DFT results

the transition state of the gas-phase ligand exchange Cu(acac)2 + Al(C2H5)3 → Cu(C2H5)(acac) + Al(C2H5)2(acac), doublet path, step 1 of 2; acac: acetylacetonate by ωB97X-D3(BJ) => Cu-O distance (bond that the reaction breaks) 1.98 Å, Cu-O Mayer bond order (bond that the reaction breaks) 0.88, Al-C distance (bond that the reaction breaks) 2.17 Å, Al-C Mayer bond order (bond that the reaction breaks) 0.52, Cu-C distance (bond that the reaction forms) 2.12 Å, Cu-C Mayer bond order (bond that the reaction forms) 0.62
intermediate of the gas-phase ligand exchange Cu(hfac)(vtms) + BH3 → CuH(vtms) + BH2OC(CF3)(CHC(CF3)(O)), singlet, with both the old and the new bonds; hfac: hexafluoroacetylacetonate, vtms: vinyltrimethylsilane, SiC5H12 by ωB97X-D3(BJ) => Cu-O distance (bond that the reaction breaks) 2.08 Å, Cu-O Mayer bond order (bond that the reaction breaks) 0.28, B-H distance (bond that the reaction breaks) 1.27 Å, B-H Mayer bond order (bond that the reaction breaks) 0.63, Cu-H distance (bond that the reaction forms) 1.74 Å, Cu-H Mayer bond order (bond that the reaction forms) 0.33
the reactant complex of the gas-phase protolysis Cu(acac)2 + HN(CH3)2 → Cu(N(CH3)2)(acac) + Hacac, doublet; Hacac: acetylacetone (enol), acac: acetylacetonate by ωB97X-D3(BJ) => Cu-O distance (bond that the reaction breaks) 1.95 Å, Cu-O Mayer bond order (bond that the reaction breaks) 1.09, H-N distance (bond that the reaction breaks) 1.01 Å, H-N Mayer bond order (bond that the reaction breaks) 0.96, Cu-N distance (bond that the reaction forms) 2.30 Å, Cu-N Mayer bond order (bond that the reaction forms) 0.19